Within r2SCAN + T-matrix and Boltzmann transport, H on C's site in 3C-SiC (F-43m) (neutral, 1 unpaired electron, H relaxed off the site, 1e20 defects/cm³, 300 K, relaxation-time approximation) (remark: this method missed its lab check; leaves out scattering by the defect's spin or reorientation; may not be converged in the phonon mesh) is found to have a phonon frequency (below which 50% of the heat is carried) of 1.9 THz and a phonon mean free path (below which 50% of the heat is carried) of 3700 nm.